DFT results

Crystal  Space group  System  Theory  Remark  E_form [eV atom⁻¹]
Tl2Ga2SSe3  -  sheet  PET-OMAD-S (machine-learned potential)  -  -0.3
Zr₂Hf₃N₅  R3̄m  -  PET-OMat-S (machine-learned potential)  -  -1.8
Al₂B₂N₃As  P3m1  -  PBE+D3(BJ)  -  -0.2
Ir₃Hf₂Li₃B  R3m  -  WC  doubtful: it includes the strain energy of another functional's geometry  -0.4
NiPb₂Ge₂O₇  P2₁2₁2  -  PBE+U  -  -1.8
L11 PtCu  R-3m  -  revPBE  doubtful: it includes the strain energy of another functional's geometry  -0.2
WSiO4  P-421m  -  DFT (LDA)  -  -2.5
Mg5ZnO6  P4/mmm  -  DFT-PBEsol  -  -2.6